Computed values

## C1 Ge3 Y5 (P6_3/mcm)
r2SCAN+rVV10 results
formation energy from the elements: -0.89 eV/atom

## Ga1 Sb1 Sn2 (I-42d)
r2SCAN+rVV10 results
formation energy from the elements: -0.02 eV/atom

## La3 O3 Se1 (C2/m)
r2SCAN results
formation energy from the elements: -3.24 eV/atom

## O12 Rb2 Sr1 V4 (P4/nbm)
r2SCAN+U results
formation energy from the elements: -2.56 eV/atom

## TlDySe2 (R-3m)
r2SCAN results
formation energy from the elements: -1.61 eV/atom

## CaSb2H2F14 (P21/c)
r2SCAN results
formation energy from the elements: -2.62 eV/atom

## Ni-lizardite (nickel silicate hydroxide)
r2SCAN+U+rVV10 results
formation energy from the elements: -1.84 eV/atom

## Al1 Gd3 O1 (Pm-3m)
r2SCAN results
formation energy from the elements: -1.43 eV/atom

## C8 He1 V8 (Imm2), without spin polarization
r2SCAN results
formation energy from the elements: -0.16 eV/atom

## Au1 Ga15 Se40 (P1)
r2SCAN+rVV10 results
formation energy from the elements: -0.43 eV/atom

## Mn1 Ru1 Sb6 (C2/m)
r2SCAN results
formation energy from the elements: -0.16 eV/atom

## SmCu2Al (P63/mmc)
r2SCAN results
formation energy from the elements: -0.36 eV/atom